* CsRbWSe₄ (P2₁/m): r2SCAN+rVV10 band centre from the valence band top (filled shells, Se 4p) -1.81 eV